formula & system & method & remark & core-level C 1s binding energy (from the vacuum level of the adsorbate-free surface, calibrated to one measured line) [eV] \\
\hline
α-quartz SiO$_2$(0001) with a geminal silanol surface concentration of 9.7 × 10¹⁴ cm⁻² & C atom (in C12H33HfN4; bonded to 2 H, N and C; C-N 1.48 Å, C-C 1.51 Å) of reacted Hf(NEtMe)4 (turned into C12H33HfN4 (with H from the slab, on O)), coverage 0.70 per nm² & r2SCAN ΔSCF on r2SCAN+rVV10 geometries & its lab check passed, but had no case like this; other products may be lower & 291.55 \\